hydrogen-terminated germanium (110) with one Ge-H bond per top-layer atom, etch step (*Ge)(*GeH)2Ge(OH) + HF(g) → (*Ge)(*GeH)GeF(OH) + *GeH2 (HF breaking the Ge-Ge chain bond), 1.36 nm² cell / r2SCAN+rVV10 (remark: its k-points omit Γ, so the gap may be too wide) / theoretical energy gap E_g of the thin slab with its surface states prior to the reaction: 2.12 eV / theoretical thin-slab energy gap at the reaction saddle point, taking surface states into account: 1.74 eV / theoretical energy gap E_g of the thin slab with its surface states after reaction, before product desorption: 2.05 eV
monoclinic ZrO₂ (1̄11) surface without adsorbates, etch step Br2(g) → Br (on 1 O) + Br (on 1 Zr) (Br2 breaking its Br-Br bond), 1.33 nm² cell / HSE06-D3(BJ)//r2SCAN+rVV10 / theoretical energy gap E_g of the thin slab with its surface states prior to the reaction: 5.25 eV / E_HOMO (slab, before reaction, vs. vacuum): -7.57 eV / vacuum-referenced lowest unoccupied eigenvalue of the slab prior to the step: -2.32 eV / theoretical thin-slab energy gap at the reaction saddle point, taking surface states into account: 3.39 eV / theoretical energy gap E_g of the thin slab with its surface states after reaction, before product desorption: 3.37 eV
bromine-terminated silicon (111) with one Si-Br bond per top-layer atom, etch step (*Si)3SiBr + MeOH(g) → (*Si)3Si(OCH3) + HBr(g) (MeOH replacing Br), 1.15 nm² cell / HSE06-D3(BJ)//r2SCAN+rVV10 (remark: its k-points omit Γ, so the gap may be too wide) / theoretical energy gap E_g of the thin slab with its surface states prior to the reaction: 1.71 eV / E_HOMO (slab, before reaction, vs. vacuum): -6.01 eV / vacuum-referenced lowest unoccupied eigenvalue of the slab prior to the step: -4.29 eV / theoretical thin-slab energy gap at the reaction saddle point, taking surface states into account: 1.77 eV / theoretical E_LUMO − E_HOMO of the reacted thin slab (surface states counted, any gas product removed): 1.73 eV / slab HOMO energy vs. vacuum after reaction, with any gas-phase product removed: -5.80 eV
Si₀.₅Ge₀.₅(100)-(2×1):F (one F per dimer atom), etch step (*Ge)(*GeF)(*Si)SiF + F2(g) → (*GeF)(*Si)SiF2 + *GeF (F2 breaking the Si-Ge back bond), at the Si that starts bonded to F at 1.59, Si at 2.35, Ge at 2.39 and Ge at 2.47 Å, whose 2.39 Å bond breaks, 1.22 nm² cell / HSE06-D3(BJ)//r2SCAN+rVV10 (remark: its k-points omit Γ, so the gap may be too wide; one random arrangement of the alloy) / theoretical energy gap E_g of the thin slab with its surface states prior to the reaction: 1.82 eV / E_HOMO (slab, before reaction, vs. vacuum): -7.36 eV / vacuum-referenced lowest unoccupied eigenvalue of the slab prior to the step: -5.54 eV / theoretical E_LUMO − E_HOMO of the reacted thin slab (surface states counted, any gas product removed): 2.06 eV / slab HOMO energy vs. vacuum after reaction, with any gas-phase product removed: -7.48 eV / bottom of the slab's unoccupied states relative to vacuum at the end of the step, with any evolved gas removed: -5.43 eV
SiO₂(0001) (α-quartz, bare, siloxane termination), reaction N2H4 → NHNH2* + H* (dissociative adsorption), 1.44 nm² cell / HSE06-D3(BJ)//r2SCAN+rVV10 (remark: one edge is a state of the slab's back) / theoretical initial band gap E_g of the thin slab with its surface states: 7.71 eV / pre-reaction HOMO level of the slab relative to E_vac: -9.71 eV / lowest unoccupied eigenvalue of the slab prior to the step (E_vac = 0): -2.00 eV
clean GaSb(110), etch step *SbH2 + *SbH → *Sb + SbH3(g) (SbH3 forming from SbH2 and a neighbouring SbH; once the site has reacted with 3 HBr), 1.58 nm² cell / r2SCAN+rVV10 (remark: its k-points omit Γ, so the gap may be too wide; the path doesn't form the gaseous product) / theoretical thin-slab energy gap at the reaction saddle point, taking surface states into account: 0.47 eV
amorphous Al₂O₃ with 7.2 × 10¹⁴ F atoms/cm², etch step HBr(g) → Br (on 1 Al) + H (on 1 O), with the surface's O-Al and O-Al parted (HBr splitting its H-Br bond, starting over Al and O), 1.11 nm² cell / HSE06-D3(BJ)//r2SCAN+rVV10 (remark: one patch of a glass that a learned potential made; the surface is metastable, as it has a lower form) / theoretical energy gap E_g of the thin slab with its surface states prior to the reaction: 5.53 eV / E_HOMO (slab, before reaction, vs. vacuum): -9.28 eV / vacuum-referenced lowest unoccupied eigenvalue of the slab prior to the step: -3.74 eV / theoretical thin-slab energy gap at the reaction saddle point, taking surface states into account: 5.31 eV